First-principles data

1. (100)-oriented Co2NiSi6 surface (Immm), film thickness 5.7 Å: PET-OMAD-S (machine-learned potential) surface energy 1.88 J/m²
2. (11-20)-oriented Pb3CdS4 surface (R-3m), film thickness 10.4 Å: PET-OMat-S (machine-learned potential) surface energy 0.32 J/m²
3. (11-20)-oriented PtSeTe surface (P3m1), film thickness 7.8 Å: PBE surface energy 0.77 J/m²
4. (010)-oriented ordered Hf0.5Zr0.5O2 surface (Pmmn), film thickness 7.2 Å: PBE surface energy 0.92 J/m²
5. (10-10)-oriented h-ZrRuP surface, film thickness 16.7 Å: PBE (remark: doubtful: it includes the strain energy of another functional's geometry) surface energy 2.24 J/m²
6. (11-20)-oriented AgCu surface (P3m1), film thickness 5.5 Å: r²SCAN (remark: doubtful: it includes the strain energy of another functional's geometry) surface energy 1.19 J/m²
7. (10-11)-oriented NiAl4 surface (R-3m), film thickness 9.8 Å: MACE-MPA-0 (machine-learned potential) surface energy 1.06 J/m²
8. marcasite-type FeP2 (Pnnm), (010) surface, 11.2 Å film: PET-OMat-S (machine-learned potential) surface energy 1.68 J/m²
9. (10-10)-oriented LiSbTe2 surface (P-3m1), film thickness 7.4 Å: PBEsol surface energy 0.31 J/m²
10. (100)-oriented CaPd2P2 surface (I4/mmm), film thickness 4.1 Å: PBE (remark: doubtful: it includes the strain energy of another functional's geometry) surface energy 0.99 J/m²
11. (110)-oriented bcc W surface, film thickness 15.6 Å: vdW-DF-cx (remark: doubtful: it includes the strain energy of another functional's geometry) surface energy 3.78 J/m² [measured: W (Im-3m): mean surface energy 2.9 J/m²]
12. (010)-oriented ordered In0.25Ga0.75N surface (Cm), film thickness 8.2 Å: PBEsol surface energy 1.62 J/m²
13. CaCdF4 (R-3m), (11-20) surface, 7.6 Å film: PET-MAD-S 1.6 (machine-learned potential) surface energy 0.71 J/m²
14. (100)-oriented RuCoAl2 surface (P21), film thickness 9.3 Å: LDA surface energy 3.14 J/m²
15. (010)-oriented Pb5SnSe6 surface (C2/m), film thickness 19.3 Å: PBEsol surface energy 0.42 J/m²
16. YSc4N5 (I4/m), (110) surface, 10.2 Å film: PBE (remark: doubtful: it includes the strain energy of another functional's geometry) surface energy 1.76 J/m²
17. rhombohedral Sb (R-3m), (11-20) surface, 6.6 Å film: revPBE+D3(BJ) (remark: doubtful: it includes the strain energy of another functional's geometry) surface energy 0.84 J/m²
18. (11-20)-oriented Co3Ge2 surface (P-6m2), film thickness 7.8 Å: PBEsol surface energy 1.73 J/m²
19. GeSiN2O (P21), (100) surface, 19.2 Å film: PBEsol surface energy 1.72 J/m²
20. ZnSiN2 (P3m1), (11-20) surface, 4.6 Å film: PET-MAD-S 1.6 (machine-learned potential) surface energy 1.50 J/m²
21. MgZnO2 (P3m1), (11-20) surface, 9.9 Å film: PBE surface energy 1.10 J/m²
22. C54 TiGe2 (Fddd), (100) surface, 6.3 Å film: optB88-vdW (remark: doubtful: it includes the strain energy of another functional's geometry) surface energy 1.51 J/m²
23. (111)-oriented fcc Pd surface, film thickness 9.0 Å: PBEsol surface energy 1.68 J/m² [measured: Pd (fcc, Fm-3m): mean surface energy 2.1 J/m²]
24. (010)-oriented CsGeBr2Cl surface (Cm), film thickness 4.0 Å: PET-MAD-S 1.6+D3(BJ) (machine-learned potential) surface energy 0.19 J/m²